Ge(111), with one H on each top Ge atom, etch step (*Ge)GeHF2 + HCl(g) → *GeH + GeHClF2(g) (HCl breaking the last Ge-Ge back bond), 1.25 nm² cell by r²SCAN+rVV10 (remark: its k-points omit Γ, so the gap may be too wide) → lowest unoccupied level of the slab (after the step, with any gaseous product gone, relative to vacuum) -3.20 eV
(2×1) dimer reconstruction of silicon (100) bearing one chemisorbed hydrogen atom on each dimer atom, reaction Si-H* + AlMeCl2 → Si-AlCl2* + CH4 (ligand exchange on a hydrogen-ended surface), 1.18 nm² supercell by r²SCAN+rVV10 (remark: its k-points omit Γ, so the gap may be too wide) → lowest unoccupied level of the slab (after the step, with any gaseous product gone, relative to vacuum) -3.90 eV
α-cristobalite SiO2(101) with 4.9 single silanols per nm², reaction O-SnCl3* + H2O → O-SnCl2(OH)* + HCl (co-reactant's ligand exchange; following O-H* + SnCl4 → O-SnCl3* + HCl; the grafted Sn is bonded to one O of the surface), 1.63 nm² cell by HSE06-D3(BJ)//r²SCAN+rVV10 → lowest unoccupied level of the slab (after the step, with any gaseous product gone, relative to vacuum) -3.30 eV